* Mo2TiV in F-43m, cubic: DFT-PBEsol lowest optical phonon at the zone centre (negative if imaginary) 209.4 cm⁻¹, electron-phonon coupling constant λ 0.617, electrons' mean free path at 300 K 4.094 nm
* Ca4In in I4/m, tetragonal: DFT-PBEsol lowest optical phonon at the zone centre (negative if imaginary) 88.87 cm⁻¹
* Ti3TaO in Pm-3m: DFT-HSE06 lowest optical phonon at the zone centre (negative if imaginary) 184.0 cm⁻¹
* C4HfMo2Si in P3m1, trigonal: DFT-PBEsol lowest optical phonon at the zone centre (negative if imaginary) 77.77 cm⁻¹, resistivity from phonons at 300 K (in the basal plane) 139.8 μΩ cm, resistivity from phonons at 300 K (along c) 358.2 μΩ cm, electron-phonon coupling constant λ 0.884, electrons' mean free path at 300 K 2.664 nm
* Ba2Rh in P-3m1, trigonal: DFT-HSE06 lowest optical phonon at the zone centre (negative if imaginary) 34.30 cm⁻¹
* BiGaInN in Pmn21, orthorhombic: DFT-r2SCAN lowest optical phonon at the zone centre (negative if imaginary) 36.02 cm⁻¹
* ordered Sn2.5Si0.5C in R3m, rhombohedral: DFT-r2SCAN lowest optical phonon at the zone centre (negative if imaginary) 24.24 cm⁻¹
* Mn2PtPd in P4/mmm: DFT-r2SCAN (remark: not the ground state) lowest optical phonon at the zone centre (negative if imaginary) 121.0 cm⁻¹
* BaSb2Sr2 in P-3m1, trigonal: DFT-PBEsol lowest optical phonon at the zone centre (negative if imaginary) 71.52 cm⁻¹
* W2IrRu in P4/mmm: PET-OMat-S (machine-learned potential) lowest optical phonon at the zone centre (negative if imaginary) 102.7 cm⁻¹
* C5Mn4 in I4/m, tetragonal: MACE-MPA-0 (machine-learned potential) lowest optical phonon at the zone centre (negative if imaginary) -47.86 cm⁻¹
* Ba2Pt2Zn in Immm, orthorhombic: DFT-PBEsol lowest optical phonon at the zone centre (negative if imaginary) 67.37 cm⁻¹, electron-phonon coupling constant λ 0.484, electrons' mean free path at 300 K 5.327 nm
* wolframite-type nickel molybdate, (001)-plane biaxial strain: -1%: DFT-r2SCAN (remark: not the ground state) lowest optical phonon at the zone centre (negative if imaginary) 108.5 cm⁻¹
* Mg2N2Zr in P-3m1, trigonal, uniaxially strained by -1% along [0001]: DFT-PBEsol lowest optical phonon at the zone centre (negative if imaginary) 175.5 cm⁻¹
* Al4Ni5Si in P4/mmm, tetragonal: DFT-HSE06 lowest optical phonon at the zone centre (negative if imaginary) 87.50 cm⁻¹
* Br6IrLiRb2 in P-3m1, trigonal, (11-20)-plane biaxial strain: -1.2%: DFT-PBEsol lowest optical phonon at the zone centre (negative if imaginary) 23.41 cm⁻¹, mean electronic relative permittivity 3.678, long-wavelength refractive index (mean over directions) 1.918
* HTaTe2 in R3m, rhombohedral: optB88-vdW lowest optical phonon at the zone centre (negative if imaginary) 108.9 cm⁻¹
* ZnSe in Fm-3m, +3% biaxial strain in the (001) plane, other dimensions held: HSE03 lowest optical phonon at the zone centre (negative if imaginary) -85.42 cm⁻¹
* CuInY in P63/mmc, hexagonal: DFT-HSE06 lowest optical phonon at the zone centre (negative if imaginary) 41.87 cm⁻¹
* BiFTe in P3m1, trigonal, uniaxially strained by +0.8% along [11-20]: r²SCAN+D3(BJ) lowest optical phonon at the zone centre (negative if imaginary) 70.06 cm⁻¹
* CGeTa2 in P63/mmc, hexagonal: vdW-DF2 lowest optical phonon at the zone centre (negative if imaginary) 68.81 cm⁻¹
* pyrite-type GeN2 in Pa-3, cubic: DFT-r2SCAN lowest optical phonon at the zone centre (negative if imaginary) 222.6 cm⁻¹, mean lattice thermal conductivity at 300 K 78.88 W/(m K), mean lattice thermal conductivity at 300 K with a single isotope of each element 88.17 W/(m K)
* InMnP in P4/nmm, tetragonal: MACE-MPA-0 (machine-learned potential) lowest optical phonon at the zone centre (negative if imaginary) 86.09 cm⁻¹
* CeO4Sn in P4/mmm, tetragonal, (001)-plane biaxial strain: -3%: rVV10+U+SOC lowest optical phonon at the zone centre (negative if imaginary) -291.3 cm⁻¹
* GeS2Se2Si in C2, monoclinic: PET-OMat-S (machine-learned potential) lowest optical phonon at the zone centre (negative if imaginary) 51.53 cm⁻¹, mean lattice thermal conductivity at 300 K 4.506 W/(m K), mean lattice thermal conductivity at 300 K with a single isotope of each element 4.623 W/(m K)
* Zr2TiHfN4 in P3m1: DFT-PBEsol lowest optical phonon at the zone centre (negative if imaginary) 102.7 cm⁻¹, resistivity from phonons at 300 K (in the basal plane) 29.61 μΩ cm, resistivity from phonons at 300 K (along c) 10.16 μΩ cm, electron-phonon coupling constant λ 0.352, electrons' mean free path at 300 K 8.844 nm
* cubic Mn2RuSn in F-43m, cubic: DFT-HSE06 lowest optical phonon at the zone centre (negative if imaginary) 143.1 cm⁻¹
* Ge4PbSn in Imm2, orthorhombic: DFT-HSE06 lowest optical phonon at the zone centre (negative if imaginary) 35.01 cm⁻¹
* γ-germanium nitride in Fd-3m, cubic, uniaxially strained by +1% along [001]: DFT-r2SCAN lowest optical phonon at the zone centre (negative if imaginary) 151.7 cm⁻¹
* InO6Sr2Ta in C2/m, monoclinic: DFT-PBEsol lowest optical phonon at the zone centre (negative if imaginary) 72.90 cm⁻¹
* Cd3SSe2 in P3m1, trigonal: Stillinger-Weber (force field) lowest optical phonon at the zone centre (negative if imaginary) 37.09 cm⁻¹
* β-lead dioxide, +1.5% equibiaxial strain in (110), other strain components zero: SG4 lowest optical phonon at the zone centre (negative if imaginary) 57.26 cm⁻¹